Computed values

Within r2SCAN+rVV10, the reaction EtI → I* + C2H5* (EtI = iodoethane) on Ru(0001) (clean surface) (1.01 nm² periodic slab model) is found to have a dTS(C–I) of the bond cleaved in the reaction of 2.65 Å and a lower bound on the imaginary frequency of the transition state of 161 cm⁻¹.